[r2SCAN] Pd2Al3 in P-3m1, No. 164, freestanding 0.44-nm-diameter nanowire oriented along the [0001] direction, 5 atoms/cell, cell formula Al3Pd2: bond deficit of the ideal cut normalised to the bulk bond count (r_cut = 3.08 Å) = 57 %, ratio of undercoordinated to total atoms N_uc/N_tot for the ideal bulk truncation = 100 %
[RPBE] Si substituting for Mo at the coincidence interface of tetragonal MoSi2(110) with O-terminated α-quartz SiO2(0001), one antisite atom per 1.59 nm², matched at 9:7 surface cells, rotated by 19°, SiO2 strained by 4.4% and 4% (remark: the same calculation in r2SCAN missed its lab check; an idealized interface, with no sites tried inside the SiO2; the partner has distorted; the conductor would break within itself first; the fracture surfaces are metastable; the bare oxygen-rich face may have a lower form): Rice–Wang ΔW_sep per antisite atom (MoSi2 fracture surface, < 0 embrittling) = -0.67 eV
[ωB97X-D3(BJ)] gas-phase ligand exchange between NbI5 and SiH(CH3)3 to form NbHI4 and SiI(CH3)3: entropy of activation at 298 K and 1 bar (singlet pathway, from separated reactants) = -188.2 J/(mol K), ΔZPVE from the separated reactants to the singlet TS = 3.1 kJ/mol
[PBEsol on r2SCAN+rVV10 geometries] substrate-free Hf0.5Zr0.5O2 film with a thickness of 6 cation layers, cut parallel to the (001) plane of the polar Pca21 crystal, polarization parallel to c, Hf and Zr on alternate planes, 1×2 cell, 2 × (OH⁻ added at the polarization's positive face, H⁺ added at its negative face), 2 Lu substituting Hf and 1 O vacancy per 53 Å² cell, dopants in the middle layers of the film (remark: not checked against measurements; includes a rearrangement of a face): energy of solution of Lu from cubic bixbyite Lu2O3, releasing monoclinic HfO2 = -0.087 eV per Lu
[r2SCAN] non-crystalline In-Ga oxide of metal composition In:Ga = 1:2, O atom (bonded to 1 In and 2 Ga; 3.11 Å from the defect) at interstitial H (charge +1; as a hydroxyl; nearest metals Ga at 2.5 Å, In at 2.9 Å, In at 2.9 Å, Ga at 3.0 Å and Ga at 3.2 Å) (remark: such values missed their lab check; a learned potential made the glass; the structure isn't a minimum in HSE06): ¹⁷O quadrupole coupling constant (C_Q) = 3.92 MHz, EFG asymmetry parameter η = 0.45
[r2SCAN+rVV10//rev-vdW-DF2] reaction SiCl4* → SiCl3* + Cl* on Si-terminated CoSi2(111) precovered with 0.7 iPr-dad per nm², 1.49 nm² cell, iPr-dad: 1,4-diisopropyl-1,4-diazabutadiene (remark: the same calculation in rev-vdW-DF2 missed its lab check on clean surfaces' barriers): transition-state energy relative to the adsorbed reactant = 1.12 eV, E_a,app (from the gas-phase reactant) = 0.59 eV
[r2SCAN] periclase (magnesia), Al-Na pair (AlMg–NaMg), defect charge of 0: atoms-in-molecules (AIM) charge of one magnesium atom 4.4 Å from the defect's center = 1.67 e
[rev-vdW-DF2] α-cristobalite SiO2(101) with 4.9 single silanols per nm², band of the Si-O stretch of OH bonded to Hf and Si (one mode per cell) at the reacting site before the step O-HfBr3* + NH3 → O-HfBr2(NH2)* + HBr (earlier: HfBr4 binds at O-H and loses Br as HBr), 1.6 nm² cell (remark: such values missed their lab check in r2SCAN+rVV10; less sure, as it couples to atoms that were held): harmonic vibrational frequency = 796 cm^-1